Crystal	Symmetry	System	Functional	Remark	Result
Zr3VIn2C2	P3m1	(11-20) surface, 4.9 Å film	HSE06 hybrid DFT	doubtful: it includes the strain energy of another functional's geometry	surface energy 1.98 J/m2
BaSe2S	P-421m, No. 113	-	r2SCAN meta-GGA	-	cell volume per atom 28.1 Å³/atom